[RPBE] InAs (F4̄3m, cubic), shear plane (111), shear direction [11̄0], remaining stresses zero (remark: not checked against measurements): engineering shear strain γ at the ideal shear strength = 33.3 %
[PBEsol] SiO2 (P41212), α-cristobalite structure, in shear on (011) along [100], other stresses relaxed (remark: not checked against measurements; in r2SCAN an instability sets in before the peak): engineering shear strain γ at the ideal shear strength = 50.7 %
[PBEsol] BaTiO₃ (P4mm, tetragonal), tetragonal perovskite, sheared along [100] on the (011) plane, otherwise stress-free (remark: not checked against measurements; in r2SCAN the structure is unstable, or nearly so, even before it's strained; the structure may change to another form before the highest stress; earlier instabilities weren't tested): engineering shear strain γ at the ideal shear strength = 17.5 %
[PBEsol] ZnTe (F4̄3m, cubic), shear plane (111), shear direction [1̄1̄2], remaining stresses zero (remark: not checked against measurements): engineering shear strain γ at the ideal shear strength = 35 %
[r2SCAN] VAl₃ (I4/mmm, tetragonal), tI8 D0₂₂, shear loading on (001) toward [010], all other stresses relaxed (remark: not checked against measurements; in r2SCAN an instability sets in before the peak): engineering shear strain γ at the ideal shear strength = 26.8 %
[RPBE] Ag (Fm-3m), in shear on (111) along [1-10], other stresses relaxed (remark: not checked against measurements; so low a stress is rough, and there may be a later peak): engineering shear strain γ at the ideal shear strength = 12.2 %
[RPBE] RuSi (Pm3̄m, cubic), shear plane (110), shear direction [11̄1], remaining stresses zero (remark: not checked against measurements; in r2SCAN an instability sets in before the peak): engineering shear strain γ at the ideal shear strength = 21 %